r2SCAN+U gives Ni5O8 in C2/m a formation energy of -0.87 eV/atom.

r2SCAN gives ScNbB4 in Immm a formation energy of -0.96 eV/atom.

HSE06+D3 predicts that (S12)(CO2) in R-3m has a formation energy of -0.24 eV/atom.

PBEsol predicts that FeIrSb5Te in C2/m has a formation energy of -0.24 eV/atom.

r2SCAN predicts that CuZn3Ga2 in P4/mmm has a formation energy of 0.05 eV/atom.

r2SCAN predicts that Cs2BaW2O8 in R-3m has a formation energy of -2.60 eV/atom.

r2SCAN predicts that ErHPo in P-6m2 has a formation energy of -1.07 eV/atom.

r2SCAN+rVV10 gives Cd6InSb4I3 in I-4m2 a formation energy of -0.25 eV/atom.

r2SCAN predicts that Ba2Pb3O8 in C2/m has a formation energy of -1.69 eV/atom.

r2SCAN+rVV10 gives MgGa(BO3)(CO3) in P2/c a formation energy of -2.31 eV/atom.

r2SCANh predicts that brannerite-type cadmium metavanadate has a formation energy of -2.31 eV/atom.

r2SCAN gives Y3CO in Fddd a formation energy of -1.54 eV/atom.

r2SCAN+U gives MnPtO4 in Fdd2 a formation energy of -1.27 eV/atom.

r2SCAN+rVV10 predicts that Cu2ZrTe3 in C2/m has a formation energy of -0.60 eV/atom.

r2SCAN+rVV10 gives Rb2Tl2HgMn5Te8 in Pccm a formation energy of -0.65 eV/atom.

r2SCAN predicts that Al4Ge3O12 in C2/m has a formation energy of -2.59 eV/atom.

r2SCAN gives Ba3ReN4H in I4/mcm a formation energy of -1.00 eV/atom.

r2SCAN predicts that CuTa3O8 in P-1 has a formation energy of -2.75 eV/atom.

r2SCAN gives TaRu7 in P-6m2 a formation energy of -0.10 eV/atom.

r2SCAN+rVV10 gives MgCd3Sb8 in C222 a formation energy of -0.08 eV/atom.

r2SCAN+rVV10 predicts that CsAlTe2 in C2/c has a formation energy of -1.01 eV/atom.

r2SCAN gives RbCrN2 in Fd-3m a formation energy of -0.56 eV/atom.

r2SCAN gives Ba2Pb2Ti3O10 in Fmm2 a formation energy of -2.87 eV/atom.

r2SCAN gives KNaLiAs in Pmn21 a formation energy of -0.57 eV/atom.